DFT results

crystal & space group & system & method & result \\
\hline
InScN2(010) & Cm, monoclinic & d_slab = 7.1 Å & DFT-PBEsol & mean nearest-neighbour distance 2.052 Å; slab thickness d between the centres of the outermost atoms 5.337 Å; closest atom–atom distance 1.967 Å \\
2H-WTe2 & - & - & rev-vdW-DF2 & mean atomic volume 25.7 A^3/atom \\
δ-GaSe & P63mc, hexagonal & sheet, 2-layer & PBE+D3(BJ) & effective mass of electrons 0.14 m0 \\
Sc2CN & P4/mmm & (110) surface, 9.2 Å film & DFT-r2SCAN & surface energy per unit area 1.37 J/m² \\